Computed values

Crystal & Case & Method & Remark & Desorption energy of the etching product [eV] \\
\hline
ZrO2(-111) (monoclinic, fluorinated surface, 18.0 F/nm²) & reaction Zr(NMe2)2* + 2 F* → Zr vacancy + ZrF2(NMe2)2(g) at a top Zr atom (originally bonded to 6 F; already out on the surface, 6.4 Å from its lattice site), rebuilt surface, 1.33 nm² simulation cell & rev-vdW-DF2//r²SCAN+rVV10 & not checked against measurements; includes a rearrangement of the surface; the surface has many rebuilt forms, and lower ones may exist; the surface is metastable, as it has a lower form & 2.49 \\